Q: What does MS-B86bl give for MoTa2Ti [Immm, No. 71]?
A: The DOS within ~0.2 eV of EF is 1.100 states/eV per atom and the average vF is 4.005 10⁵ m/s.

Q: What does DFT (PBEsol) give for BiIn3Te4 [I4/mmm, No. 139]?
A: The DOS within ~0.2 eV of EF is 0.545 states/eV per atom, the G_Hill is 13.33 GPa, the Young's modulus (Voigt–Reuss–Hill average) is 36.43 GPa, the C11 is 83.62 GPa, the C12 is 34.14 GPa and the C13 is 27.08 GPa.

Task: estimate the r2SCAN meta-GGA result for Ni7Si3(100) surface [C2/m, No. 12] (17.9 Å film).
Answer: DOS within ~0.2 eV of EF 0.487 states/eV per atom

Q: What does HSE06 hybrid DFT give for AgZn4(001) surface [C2/m, No. 12] (11.6 Å film)?
A: The DOS within ~0.2 eV of EF is 0.208 states/eV per atom.

Task: estimate the DFT (PBEsol) result for the (10-10) surface of GdPdSb [P63mc] (7.9 Å film).
Answer: DOS within ~0.2 eV of EF 0.261 states/eV per atom, DOS spin polarization near EF 39.24 % and highest spin magnetic moment among all atomic sites 6.964 μ_B

Task: estimate the r2SCAN meta-GGA result for L12 Al3Yb (remark: doubtful).
Answer: DOS within ~0.2 eV of EF 0.678 states/eV per atom and average vF 3.618 10⁵ m/s

Task: estimate the N12 result for Rh8Ti(110) surface [I4/mmm, No. 139] (11.4 Å film).
Answer: DOS within ~0.2 eV of EF 1.464 states/eV per atom

Q: What does DFT (PBEsol) give for Br4Cl2IrK2(001) surface [C2/m, No. 12] (11.7 Å film)?
A: The DOS within ~0.2 eV of EF is 0.748 states/eV per atom, the DOS spin polarization near EF is -53.35 % and the highest spin magnetic moment among all atomic sites is 0.503 μ_B.